Ni₂Ga₂Al in P-3m1, (11-20)-oriented surface, 6.0 Å thick layer | LDA (remark: doubtful: it includes the strain energy of another functional's geometry) | surface formation energy: 1.73 J m-2
Ga₂Al₂NP₃ in R3m, (11-20)-oriented surface, 9.2 Å thick layer | SevenNet-0+D3(BJ) (machine-learned potential) | surface formation energy: 0.73 J m-2
Ca6PdAu5 in Cmmm, (010) surface, 15.1 Å film | PBEsol | surface formation energy: 0.72 J m-2
MnFe₂Pt₈ in C2/m, (001)-oriented surface, 11.8 Å thick layer | r2SCAN | surface formation energy: 1.92 J m-2
CaMg₃ in P6₃/mmc, (10-10)-oriented surface, 11.7 Å thick layer | HSE06 (remark: doubtful: it includes the strain energy of another functional's geometry) | surface formation energy: 0.59 J m-2
V₃Cr in P4/mmm, (110)-oriented surface, 6.2 Å thick layer | PBEsol | surface formation energy: 2.97 J m-2
Cs₂Rb₂OAt₂ in I4/mmm, (100)-oriented surface, 14.2 Å thick layer | r²SCAN+D4 | surface formation energy: 0.20 J m-2
MgPb₃SnS₅ in R3m, (11-20)-oriented surface, 6.1 Å thick layer | BLYP (remark: doubtful: it includes the strain energy of another functional's geometry) | surface formation energy: 0.38 J m-2
Ba₂BiI in R-3m, (10-10)-oriented surface, 13.1 Å thick layer | SevenNet-l3i5 (machine-learned potential) | surface formation energy: 0.38 J m-2
V₄Cr₅ in I4/mmm, (110)-oriented surface, 18.3 Å thick layer | r²SCAN+rVV10 | surface formation energy: 3.39 J m-2
CaPtPdIn in F-43m, (110)-oriented surface, 4.7 Å thick layer | HSE06 (remark: doubtful: it includes the strain energy of another functional's geometry) | surface formation energy: 0.55 J m-2
YSc₂N in R-3m, (11-20)-oriented surface, 9.7 Å thick layer | r2SCAN | surface formation energy: 1.27 J m-2